MS1 gives PbCd2Se3 (Imm2) an electron effective mass of 0.38 electron masses.